Simulation summary

HSE06 run on Ge3SeTe2 (P3m1, #156), +2.4% biaxial strain in (0001), no Poisson relaxation finished: calculated Eg^dir = 1.061 eV, E(ε) − E(0) = 10.71 meV per atom, mean biaxial stress (tension positive) = 2.611 GPa
CAM-B3LYP+SOC run on O8SnSrV2 (P-3m1, #164) finished: calculated Eg^dir = 8.163 eV
rev-vdW-DF2 run on C7Ge5Ti2 (R3m, #160), +2.4% biaxial strain in (0001), no Poisson relaxation finished: calculated Eg^dir = 1.549 eV
HSE06 run on InO4Ta (C2/m, #12) finished: calculated Eg^dir = 5.638 eV
HSE06 run on GePt2SiTi2 (R3m, #160), ε_[0001] = -2.25%, uniaxial finished: calculated Eg^dir = 2.011 eV
HSE06 run on AlBIn2N4 (I-4, #82) finished: calculated Eg^dir = 2.636 eV
AM05 run on CuLaO2 (P6_3/mmc, #194), +1% equibiaxial strain in (0001) finished: calculated Eg^dir = 2.495 eV
HISS run on BaN3W (C2/m, #12) finished: calculated Eg^dir = 2.534 eV